[GGA-PBE] ordered LiMg0.5Zn0.5 (space group #216): volumetric mass density = 2.46 g/cm3, energy relative to competing phases = 9 meV atom⁻¹, cohesion energy = 1.59 eV atom⁻¹, DOS at the Fermi level = 0.37 per eV per atom
[r²SCAN+rVV10] BaCdCl4 (space group I41/a): volumetric mass density = 3.70 g/cm3, energy relative to competing phases = 34 meV atom⁻¹, cohesion energy = 3.66 eV atom⁻¹
[r²SCAN+U+rVV10] calcite-type VBO3 (space group #167): volumetric mass density = 4.08 g/cm3
[r²SCAN] CaCu3Al4O12 (space group #204): shear modulus of elasticity = 126 GPa, Young's modulus (Y) = 318 GPa